DFT results

formula & space group & case & functional & remark & result & measured \\
\hline
BaBi2 & P21/m & - & DFT-PBEsol & without LO-TO splitting & top zone-centre optical mode 111 cm^-1 & - \\
Mo4SSe3Te4 & Cm & [010]–[100] shear strain: +3.6% & revTPSS & - & electron band mass 0.63 m_0 & - \\
copper aluminum sulfide & P4_2/m & - & DFT-r2SCAN & - & harmonic mean of the directional hole effective masses 1.154 m_0; polycrystalline shear modulus in the Voigt-Reuss-Hill approximation 8.06 GPa; aggregate Young's modulus Y (VRH) 20.24 GPa; single-crystal elastic constant C11 21.29 GPa; single-crystal elastic constant C12 4.45 GPa & CuAlS2 (I-42d): hole mass = 1.1 m_e (single crystal, heavy holes, topmost valence band V1, from exciton translation mass 1.0-1.3, exciton reflectivity analysis) \\
dihafnium sulfide & P6_3/mmc & [0001]–[11-20] shear strain: +0.75% & DFT-r2SCAN & - & avg. NN distance rNN 2.620 Å; shortest center-to-vertex distance in the Hf coordination polyhedron 2.620 Å; first-shell Hf bond distance (max.) 2.635 Å & - \\